Computed values

At the r2SCAN level, chromium on the niobium site in rhombohedral NbTa2VC4 [#166] (1/4 substitution) shows a unit cell dimension a of 3.112 Å, a unit cell dimension c of 30.22 Å, an average of the 6 shortest interatomic distances from the doping site of 2.195 Å and a volume change per atom of -0.713 %. According to HSE06, Sb substituting for Se in Cd3S2Se [Fdd2] (1 in 4) has a theoretical largest spacing between adjacent energy levels near the Fermi level of 0.810 eV and a theoretical occupied-unoccupied gap of 0.000 eV. At the PBEsol level, tetragonal In4Rh5Nb [#123] shows a cell volume per atom of 16.1 Å³ per atom. At the MACE-MPA-0 (machine-learned potential) level, Sr substituting for Ti in TiAu2 [I4/mmm] (1 in 9) shows an energy of substitution of 1.09 eV.